MgZn2Te3 (space group P3m1), +1.6% biaxial strain in the (11-20) plane
functional: HSE06@PBE
calculated Eg^dir: 1.938 eV

FeAsCl (space group Pmn21)
functional: r2SCAN meta-GGA
calculated Eg^dir: 0.904 eV

γ-CuBr (space group F-43m), started as I-4m2
functional: PBE0
calculated Eg^dir: 2.370 eV
expt.: band gap 3.08 eV

NaBiZr2O6 (space group R3)
functional: DFT (PBEsol)
calculated Eg^dir: 3.253 eV